Formula; Space group; Case; Functional; Surface energy [J/m2]
AgPd5Te8; F-43m, cubic; (111) facet, another cut; r2SCAN; 0.4
SrSmAl3O7; Cmm2; (221) surface; r2SCAN; 1.4